Within DFT-LDA, the KZn₄P₃(112̄0) surface [R3̄m] (6.0 Å film) is found to have an ionization potential of 4.46 eV. Within r2SCAN meta-GGA, a (110)-oriented film of PdNi₄ (about 8 Å thick ({210} on the underlying cubic axes), with Co for the outermost Ni) is found to have a magnetic moment of 0.93 μB/atom. BaSn₂O₃ [Pnna] was studied in r2SCAN meta-GGA, where its lattice constant a equals 11.06 Å, its lattice constant b equals 8.105 Å and its lattice constant c equals 5.609 Å. Within r2SCAN meta-GGA, In_Zn in Cd₂ZnWO₆ [P2₁/c] (1 in 4) is found to have a substitution energy of 0.72 eV. Within HSE06 hybrid DFT, Ta_Nb (site 3 of 6) in HfNb₆MoN₈ [Pmm2] (1 in 12) is found to have a density of states within about 0.4 eV of the Fermi level of 0.160 states/eV per atom. Ir_Pt in Ca₃Pt₂In₃ [P31m] (1 in 6) was studied in r2SCAN meta-GGA, where its density of states within about 0.4 eV of the Fermi level equals 0.516 states/eV per atom. S_As (site 1 of 2) in In₃PAsSb [Pm] (1 in 4) was studied in GGA-PBEsol (remark: doubtful), where its substitution energy equals -0.20 eV. Vanadium at the Al position in rhombohedral BiAlO₃ [R3c] (7.14% V) was studied in DFT-LDA, where its net spin moment of the cell equals 2 μB and its largest spin moment on one atom equals 1.930 μB. Ag₂Co₂TeO₆ [C2/m] was studied in r2SCAN meta-GGA, where its density equals 6.074 g/cm³, its mean distance to the nearest neighbour equals 1.994 Å, its lattice constant a equals 5.328 Å, its lattice constant b equals 9.176 Å, its lattice constant c equals 6.323 Å and its β of the conventional cell equals 99.74 °. Within HSE06 hybrid DFT, the Li₂RaSiS₄(100) surface [I4̄2m] (16.5 Å film) is found to have an ionization potential of 6.51 eV. A two-dimensional crystal of ordered MoS₁.₅Te₀.₅ was studied in HSE06 hybrid DFT, where its theoretical widest gap near the Fermi level equals 1.878 eV and its theoretical gap between filled and empty levels equals 1.878 eV. the RbNiBr₃(101̄0) surface [P6₃/mmc] (6.3 Å film) was studied in GGA-PBEsol (remark: not the ground state), where its largest spin moment on one atom equals 1.372 μB. Within GGA-PBEsol, the Y₂PdGa(110) surface [Fm3̄m] (9.9 Å film) is found to have a theoretical band gap of 0.00 eV. Within r2SCAN meta-GGA, PdAu2Cu4Sn5 [P3m1] is found to have a density of states within about 0.4 eV of the Fermi level of 0.393 states/eV per atom. Neutral Ni_Ge (site 2 of 4) in Pt₃Ni₅Ge₅Si₃ [Cm] (32-atom cell, from the pure elements) was studied in HSE06 hybrid DFT (remark: doubtful: it includes the strain energy of another functional's geometry), where its formation energy equals 1.53 eV. Within GGA-PBEsol, a neutral Sr-on-Mn antisite in Sr2MnTe2F2 [P-4m2] (28-atom cell, from the pure elements) is found to have a formation energy of -1.44 eV. Within GGA-PBEsol, tetragonal perovskite SnTiO3 [P4mm] is found to have a volume of 12.9 Å³/atom. Ir₃Ni [Pmmm] was studied in GGA-PBEsol (remark: without LO-TO splitting), where its highest zone-center phonon equals 235 cm-1. Within r2SCAN meta-GGA, the CaPt₃P(100) surface [I4mm] (6.0 Å film) is found to have a work function of 4.11 eV. Within HSE06 hybrid DFT, the Ta₂Mn₃Si(101̄0) surface [P6₃/mmc] (12.5 Å film) is found to have a theoretical band gap of 0.00 eV. The (001) surface of TaVSi [Pnma] (3.9 Å film) was studied in SCAN+rVV10, where its density of states within about 0.2 eV of the Fermi level equals 0.704 states/eV per atom. Within HSE06 hybrid DFT, a neutral Al vacancy (site 4 of 5) in Sr2GaAl7 [P-4m2] (40-atom cell) is found to have a density of states within about 0.4 eV of the Fermi level of 0.248 states/eV per atom. β-Y₂Si₂O₇ [C2/m] was studied in MACE-MPA-0 (machine-learned potential), where its bulk modulus equals 133 GPa. As measured, Y2Si2O7 (γ, P21/c) has a bulk modulus of 112 GPa (ceramic). Pb_Si (site 8 of 10) in SnGeSi₁₀ [Pmm2] (1 in 20) was studied in MACE-MPA-0 (machine-learned potential), where its substitution energy equals 0.98 eV. the orthorhombic YCrO₃(001) surface (7.8 Å film) was studied in r2SCAN meta-GGA (remark: not the ground state), where its electron affinity equals 3.32 eV. Within r2SCAN meta-GGA, the WFePt₂(110) surface [P4/mmm] (7.7 Å film) is found to have a work function of 4.90 eV. KMg₂Cd₂As₃ [R3̄m] was studied in PET-MAD-S 1.6 (machine-learned potential), where its lowest optical phonon at the zone centre (negative if imaginary) equals 47.43 cm⁻¹. Within r2SCAN meta-GGA, the matlockite-type CeOCl(100) surface (4.0 Å film) is found to have a surface energy of 0.41 J/m2. Within HSE06 hybrid DFT, Se substituting for O (3-fold site) in HfNb3O6 [R-3] (1 in 24) (remark: doubtful: two programs disagree under PBEsol) is found to have a substitution energy of 4.63 eV. Y5ScIn2N2 [I4/mmm] was studied in r2SCAN+rVV10, where its density of states within about 0.4 eV of the Fermi level equals 0.414 states/eV per atom. S_O (site 1 of 2) in Mg₂ScNbO₆ [R3] (1 in 24) was studied in AM05 (remark: doubtful: it includes the strain energy of another functional's geometry), where its substitution energy equals 4.33 eV. Within HSE06+D3(BJ), a two-dimensional crystal of BaPbI [R3̄m] (2 layers) is found to have a theoretical band gap of 0.00 eV.